Computed values

1. dinickel silicide [Pnma, #62], In interstitial: DFT (r2SCAN) (remark: not checked against measurements; it pushes an atom of Si off its site) solution energy (against bulk In) 5.06 eV
2. hafnium [P6<sub>3</sub>/mmc, #194], Ag on a lattice site: optB86b-vdW on r2SCAN geometries (remark: not checked against measurements) solution energy (against bulk Ag) 0.26 eV
3. Ti<sub>2</sub>AlN [P6<sub>3</sub>/mmc, #194], Cd dopant on an Al site: optB86b-vdW on r2SCAN geometries (remark: not checked against measurements) solution energy (against bulk Cd and bulk Al) 0.91 eV
4. nickel disilicide [Fm-3m, #225], In dopant on a Si site: RPBE on r2SCAN geometries (remark: not checked against measurements) solution energy (against bulk In and bulk Si) 0.96 eV
5. molybdenum disilicide [I4/mmm, #139], Re dopant on a Mo site: RPBE on r2SCAN geometries (remark: not checked against measurements; may not be converged with the cell's size) solution energy (against bulk Re and bulk Mo) 0.35 eV
6. Ru2Al3 [I4/mmm], Os on Al's site, the lowest of the inequivalent sites: DFT (r2SCAN) (remark: not checked against measurements) solution energy (against bulk Os and bulk Al) 2.46 eV
7. ZrSi2 [Cmcm], Ru on Zr's site: optB86b-vdW on r2SCAN geometries (remark: not checked against measurements) solution energy (against bulk Ru and bulk Zr) 2.68 eV
8. ditantalum nitride [P-31m, #162], V_N–B complex, energetically preferred inequivalent N site, B surrounded by 6 Ta, with vacancy formation, relative to α-rhombohedral B and elemental N: DFT (r2SCAN) (remark: not checked against measurements) solution energy (without zero-point energy) 1.25 eV
9. an extra Rh atom in borophosphosilicate glass with three B and two P to 14 Si, charge +1, Fermi level at mid-gap, mean over cells' lowest sites: r2SCAN+rVV10 on r2SCAN geometries (remark: not checked against measurements; the glass is a bond-switching model) solution energy (against bulk Rh) 3.01 eV, solution energy (against a free Rh atom) -2.78 eV
10. TiSi [Pnma], Mg on Ti's site, rich limits set by the pure elements or spontaneous vacancies, ignoring other compounds: DFT (r2SCAN) (remark: not checked against measurements) solution energy (Ti-rich, Mg from bulk Mg) 2.44 eV, solution energy (Si-rich, Mg from bulk Mg) 0.83 eV
11. AuAl2 [Fm-3m], P trapped at a vacancy of Au, P next to 8 Al, including the vacancy's formation, P taken from PH3 with release of H2, removed Au referred to the pure element: r2SCAN+rVV10 on rescaled r2SCAN geometries (remark: not checked against measurements) solution energy (without zero-point energy) 0.73 eV, solution energy (with zero-point energy from r2SCAN) 0.52 eV
12. single La interstitial in densified amorphous SiO<sub>2</sub>, q = 0, ensemble mean over amorphous models, lowest-energy site in each: r2SCAN+rVV10 on r2SCAN geometries (remark: not checked against measurements; the glass is a bond-switching model) solution energy (against bulk La) -0.19 eV, solution energy (against a free La atom) -4.40 eV
13. a-SnO<sub>2</sub>, one He atom, lowest-energy interstitial site of one cell, centre 2.41 Å from the nearest pristine host atom, shortest contact with the host He···O 2.47 Å: r2SCAN on r2SCAN+rVV10 geometries (remark: not checked against measurements; a learned potential made the glass) solution energy (from the free gas, negative if bound) 0.18 eV
14. Ta2AlC [P63/mmc], interstitial Si: RPBE on r2SCAN geometries (remark: not checked against measurements) solution energy (against bulk Si) 1.90 eV
15. Pd2Si [P-62m], Be on Pd's site, the lowest of the inequivalent sites, rich limits set by the pure elements or spontaneous vacancies, ignoring other compounds: optB86b-vdW on r2SCAN geometries (remark: not checked against measurements) solution energy (Pd-rich, Be from bulk Be) 1.11 eV, solution energy (Si-rich, Be from bulk Be) 0.10 eV
16. TaC [Fm-3m], interstitial Os: optB86b-vdW on r2SCAN geometries (remark: not checked against measurements) solution energy (against bulk Os) 10.12 eV
17. tungsten mononitride [Pm-3m, #221], Mg dopant on a W site: optB86b-vdW on r2SCAN geometries (remark: not checked against measurements) solution energy (against bulk Mg and bulk W) 1.19 eV
18. HfC [Fm-3m], Rh on C's site, rich limits set by the pure elements or spontaneous vacancies, ignoring other compounds: optB86b-vdW on r2SCAN geometries (remark: not checked against measurements) solution energy (Hf-rich, Rh from bulk Rh) 3.46 eV, solution energy (C-rich, Rh from bulk Rh) 4.88 eV
19. tantalum mononitride [P-62m, #189], Re dopant on a Ta site, most favorable crystallographically distinct site: RPBE on r2SCAN geometries (remark: not checked against measurements; may not be converged with the cell's size) solution energy (against bulk Re and bulk Ta) 3.09 eV
20. an extra W atom in hydrogenated amorphous silicon carbonitride (SiCN:H) with 39% H, charge +3, Fermi level at mid-gap, mean over cells' lowest sites: PBEsol on r2SCAN geometries (remark: not checked against measurements; the glass is a bond-switching model; the glass settled further in some cells) solution energy (against bulk W) 8.18 eV, solution energy (against a free W atom) -0.96 eV
21. Ta<sub>4</sub>N<sub>5</sub> [I4/m, #87], W dopant on a Ta site: PBEsol on r2SCAN geometries (remark: not checked against measurements) solution energy (against bulk W and bulk Ta) 2.11 eV
22. a-GeO<sub>2</sub>, one Ar atom, lowest-energy interstitial site of one cell, centre 3.15 Å from the nearest pristine host atom, shortest contact with the host Ar···O 3.17 Å: r2SCAN+rVV10 (remark: not checked against measurements; a learned potential made the glass) solution energy (from the free gas, negative if bound) -0.24 eV, zero-point correction to the solution energy 0.01 eV
23. Mo atom dissolved interstitially in amorphous As<sub>2</sub>Se<sub>3</sub>, q = 0, ensemble mean over amorphous models, lowest-energy site in each: r2SCAN+rVV10 on r2SCAN geometries (remark: not checked against measurements; a learned potential made the glass; the guest binds to a flaw of the glass in some cells; the glass settled further in some cells) solution energy (against bulk Mo) -0.22 eV, solution energy (against a free Mo atom) -6.21 eV
24. TiSi2 [Cmcm], Li on Ti's site, rich limits set by the pure elements or spontaneous vacancies, ignoring other compounds: optB86b-vdW on r2SCAN geometries (remark: not checked against measurements) solution energy (Ti-rich, Li from bulk Li) 2.12 eV, solution energy (Si-rich, Li from bulk Li) 0.42 eV
25. a-GeSe<sub>2</sub>, one CO molecule, lowest-energy interstitial site of one cell, centre 3.63 Å from the nearest pristine host atom, shortest contact with the host C···Se 3.45 Å: PBE0-D3(BJ) on r2SCAN+rVV10 geometries (remark: not checked against measurements; a learned potential made the glass) solution energy (from the free gas, negative if bound) -0.30 eV
26. an extra Mo atom in amorphous MgAl2O4, charge +4, Fermi level at mid-gap, mean over cells' lowest sites: HSE06 on r2SCAN geometries (remark: not checked against measurements; a learned potential made the glass) solution energy (against a free Mo atom) -2.86 eV
27. vanadium aluminum carbide [P6<sub>3</sub>/mmc, #194], Li dopant on a vanadium site: DFT (r2SCAN) (remark: not checked against measurements) solution energy (against bulk Li and bulk V) 1.91 eV
28. WC [P-6m2], S trapped at a vacancy of W, S next to 2 C, including the vacancy's formation, S taken from S2 gas, removed W referred to the pure element: DFT (r2SCAN) (remark: not checked against measurements) solution energy (without zero-point energy) 6.29 eV, solution energy (with zero-point energy) 6.32 eV
29. rhodium silicide [Pnma, #62], V_Si–S complex, S coordinated by 6 Rh and 2 Si, vacancy formation energy included, S from H<sub>2</sub>S releasing H<sub>2</sub>, removed Si referenced to elemental Si: RPBE on rescaled r2SCAN geometries (remark: not checked against measurements) solution energy (without zero-point energy) 1.84 eV, solution energy (with zero-point energy from r2SCAN) 1.76 eV
30. additional Ag atom in carbon-doped oxide (SiCOH) with one methyl per Si atom, q = 0, ensemble mean over amorphous models, lowest-energy site in each: r2SCAN+rVV10 on r2SCAN geometries (remark: not checked against measurements; the glass is a bond-switching model) solution energy (against bulk Ag) 2.62 eV, solution energy (against a free Ag atom) -0.55 eV
31. a-As<sub>2</sub>Se<sub>3</sub>, one Ar atom, lowest-energy interstitial site of one cell, centre 2.85 Å from the nearest pristine host atom, shortest contact with the host Ar···As 3.40 Å: r2SCAN+rVV10 (remark: not checked against measurements; a learned potential made the glass) solution energy (from the free gas, negative if bound) -0.06 eV, zero-point correction to the solution energy 0.01 eV
32. TiAlN<sub>2</sub> [I4<sub>1</sub>/amd, #141], Ta dopant on an Al site, ordered phase of the alloy: DFT (r2SCAN) (remark: not checked against measurements) solution energy (against bulk Ta and bulk Al) 0.00 eV